Cl-covered monoclinic HfO<sub>2</sub>(-111), 9.2 Cl atoms/nm², top Hf atom (originally bonded to 4 O and 3 Cl) carrying 2 tfac (the surface has 2 Cl fewer; tfac = trifluoroacetylacetonate), lateral cell area of 1.31 nm²
functional: r2SCAN+rVV10
remark: includes the strain of a crowded layer
atomic charge of Hf from Bader analysis: 2.72 e
Σq_Bader over the ligands: -1.31 e
outward shift of the Hf atom: 2.60 Å
smallest bond length linking the hafnium atom to the surface: 2.07 Å
CN of Hf to the surface (remaining bonds, excluding ligands): 3